Compound & Case & Method & Remark & Isotropic ⁶⁹Ga hyperfine coupling [MHz] & Principal ⁶⁹Ga hyperfine value (smallest in size) [MHz] & Principal ⁶⁹Ga hyperfine value (middle in size) [MHz] & Principal ⁶⁹Ga hyperfine value (largest in size) [MHz] \\
\hline
amorphous Ga$_2$O$_3$ & Ga atom (neighbours O at 1.87, 1.90, 1.97, 2.02 and 2.07 Å; nearest metal Ga at 2.96 Å; 4.14 Å from the defect) at an O vacancy (charge +1; the missing O was bonded to 3 Ga; nearest metals Ga at 1.7 Å, Ga at 2.0 Å, Ga at 2.3 Å, Ga at 3.1 Å and Ga at 3.2 Å) & LAK on r2SCAN geometries & not checked against measurements; a learned potential made the glass; the isotropic part lacks core polarization; this form is never the stable one in HSE06 & 66.5 & 64.2 & 64.3 & 70.8 \\
low-density a-InGaZnO$_4$ (ρ = 5.53 g/cm³) & Ga atom (neighbours O at 1.80, 1.82 and 1.85 Å; nearest metal In at 2.99 Å; 2.03 Å from the defect) at an O vacancy (charge +1; the missing O was bonded to 3 In and 1 Ga; nearest metals In at 1.7 Å, Ga at 2.0 Å, In at 2.5 Å, In at 2.5 Å and Zn at 3.3 Å) & HSE06 on r2SCAN geometries & not checked against measurements; a learned potential made the glass; this method's Ga and In couplings were 30 to 70% too small in two measured radicals; the isotropic part lacks core polarization; this form is never the stable one in HSE06 & 650 & 604 & 607 & 739 \\